Calculated properties

Q: What does GGA-PBEsol give for Ga₅AlAs₄Bi₂ (P3m1) (remark: without LO-TO splitting)?
A: The highest-frequency Γ mode without LO–TO splitting is 324 cm^-1.

Task: estimate the GFN1-xTB (tight binding) result for ZrSSe (Pnma) (remark: doubtful: it relaxed to a cell whose proportions differ from the given one's by over 8%).
Answer: mean atomic volume 21.7 Å3/atom

Task: estimate the PET-MAD-S 1.6 (machine-learned potential) result for Zn3Cd3SeTe5 (P3m1).
Answer: incompressibility 43 GPa

Q: What does HSE give for In₃B₂P₃As₂ (Imm2)?
A: The calculated direct gap E_g,dir is 0.725 eV.

Q: What does HSE give for Au₃LiNa₂C₆ (R32)?
A: The calculated band gap is 2.58 eV.

Q: What does MACE-MPA-0 (machine-learned potential) give for Zr2N2O (C2/m)?
A: The ΔH_f is -2.08 eV atom⁻¹.

Task: estimate the vdW-DF-C09 result for Sn5Ge4Si (Imm2).
Answer: DOS within ~0.2 eV of E_F 0.085 states/eV per atom

Q: What does PET-MAD-S 1.6 (machine-learned potential) give for Pb₂Y (Cmcm) (+1.5% biaxial strain in the (100) plane, other dimensions held)?
A: The strain-induced change in total energy is 4.381 meV/atom and the direction-averaged in-plane stress σ_ip (positive for tension) is 1.586 GPa.

Task: estimate the optB88-vdW result for NiVBaP₂ (I4̄m2) (-0.8% biaxial strain in the (110) plane).
Answer: magnetic moment 0.19 μB/atom

Task: estimate the HSE result for anti-ThCr2Si2-type BiLa₂O₂.
Answer: DOS within ~0.2 eV of E_F 0.126 states/eV per atom

Task: estimate the r²SCAN result for Ti₃Te (Pm3̄m).
Answer: lattice parameter along the a axis 4.128 Å, crystal density 6.403 g/cm^3 and nearest-neighbor distance averaged over all atoms 2.919 Å

Task: estimate the HSE result for bismuth(III) arsenate (Pbcn).
Answer: calculated band gap 4.30 eV

Q: What does HSE give for FeMgF₆ (R3̄)?
A: The magnetic moment is 0.50 μB/atom.

Task: estimate the GGA-PBEsol result for K₂RbFrOCl₂ (I4mm).
Answer: electron effective mass m* 0.38 m_0

Q: What does SevenNet-l3i5 (machine-learned potential) give for CdMg2Zn2Se5 (R3m)?
A: The incompressibility is 47 GPa.

Q: What does BLYP give for C40 chromium disilicide (P6₂22) (-1% biaxial strain in the (0001) plane)?
A: The strain-induced change in total energy is 2.581 meV/atom and the direction-averaged in-plane stress σ_ip (positive for tension) is -3.389 GPa.